DFT results

When Bi_{Si}-Bi_{Si} in diamond cubic Si (total spin moment of 0 μB in the +2 charge state and 1 μB in the +1 charge state) is calculated with HISS (remark: one charge is never the lowest (negative U); the pair isn't bound at some charges; such values missed their lab check), the E(q = +2, Req of q = +1) − E(q = +2, Req of q = +2) is 0.01 eV, the electron–phonon coupling strength (Huang–Rhys factor) in charge state +2, from the geometry of charge state +1 is 0.60, the accepting-mode phonon energy ħΩ for charge state +2, along the +2/+1 configuration coordinate is 24 meV, the E(q = +1, Req of q = +2) − E(q = +1, Req of q = +1) is 0.01 eV, the electron–phonon coupling strength (Huang–Rhys factor) in charge state +1, from the geometry of charge state +2 is 0.58 and the accepting-mode phonon energy ħΩ for charge state +1, along the +2/+1 configuration coordinate is 24 meV.